Compound & Space group & Functional & Remark & Result \\
\hline
SrZr$_{2}$Pt$_{2}$ & I4/mmm, #139 & r2SCAN & - & average net Bader charge per Sr atom 1.33 e; average net Bader charge per Zr atom 1.48 e; average net Bader charge per Pt atom -2.14 e \\
CrNiP & Pnma, #62 & r2SCAN & - & density of electronic states at ε$_{F}$ 0.15 per eV per atom \\
Sr4NpN5 & I4 & r2SCAN + SOC & - & E$_{g}$ (r2SCAN+SOC) 0.68 eV \\
Rh$_{2}$IrPd & R$\bar{3}$m, #166 & r2SCAN & metallic, and in good metals electrons carry most of the heat & Pugh's ratio B/G 2.02; longitudinal speed of sound 5.52 km s⁻¹; S-wave velocity V$_{S}$ 3.02 km s⁻¹; average acoustic velocity 3.37 km s⁻¹; Debye temperature (Θ$_{D}$) 415 K; minimum phonon thermal conductivity 1.1 W/mK \\
Cs2CdSnO4 & I-4 & r2SCAN & - & ΔE$_{hull}$ 49 meV atom⁻¹; cohesion energy 3.71 eV atom⁻¹; crystallographic density D$_{x}$ 5.50 g/cm3; E$_{form}$ (SOC) -1.577 eV atom⁻¹ \\
Ca$_{2}$AgIn & P4/mmm, #123 & r2SCAN & - & plasma energy 5.56 eV; RMS Fermi velocity 7.29 ×10⁵ m/s; ρ·λ 12.3 ×10⁻¹⁶ Ω m²; minimum plasma frequency 5.40 eV; maximum plasma frequency 5.64 eV; ρλ product along the best axis 12.1 ×10⁻¹⁶ Ω m² \\
HoWO4Br & P-1 & r2SCAN & - & bulk elastic modulus 58 GPa \\
GaBi & Fmmm, #69 & r2SCAN+rVV10 & - & ε′(633 nm) -34; imaginary dielectric function ε$_{2}$(633 nm) 32 \\
In4Sn4Bi3 & P-1 & r2SCAN+rVV10 & - & density of electronic states at ε$_{F}$ 0.47 per eV per atom \\
CuInHfS$_{3}$ & Cmcm, #63 & r2SCAN shifted to the HSE06 gap & - & computed absorption onset relative to the band gap 0.21 eV; optical absorption edge at 10 μm⁻¹ (direct transitions only) 2.69 eV; α at 589 nm (direct transitions only) 6.7 per μm; photovoltaic efficiency limit of a 0.5 μm film from direct optical transitions 26.4 % \\
BaCo(SeO$_{4}$)$_{2}$ & R$\bar{3}$, #148 & r2SCAN+U & - & effective mass of electrons 0.55 m_e \\
Ta$_{5}$GaAlSn & Fmmm, #69 & r2SCAN & - & interband ε$_{2}$ at 3 eV 18; interband ε$_{2}$ at 5 eV 10 \\
ScZr$_{2}$Te$_{4}$ & C2/m, #12 & r2SCAN+rVV10 & - & N(E$_{F}$) with SOC 0.46 per eV per atom \\
VPd6Te & P4/mmm & r2SCAN & - & plasma energy 3.06 eV; RMS Fermi velocity 2.76 ×10⁵ m/s; ρ·λ 16.6 ×10⁻¹⁶ Ω m²; minimum plasma frequency 2.82 eV; maximum plasma frequency 3.18 eV; ρλ product along the best axis 15.0 ×10⁻¹⁶ Ω m² \\
Ba$_{2}$Ag$_{4}$SbAs$_{3}$ & P$\bar{4}$m2, #115 & r2SCAN & - & absolute value of the nuclear quadrupole coupling constant of antimony 416 MHz; highest zero-field quadrupole resonance frequency of the Sb nuclei 125 MHz \\
Sr$_{2}$MgS$_{3}$ & Pnma, #62 & r2SCAN + SOC & - & hole-band spin splitting 0.00 meV; valence-band spin-splitting coefficient α 0.00 eV Å; magnitude of the conduction-band spin splitting 0.00 meV; SOC-induced spin-splitting parameter α (conduction band) 0.00 eV Å \\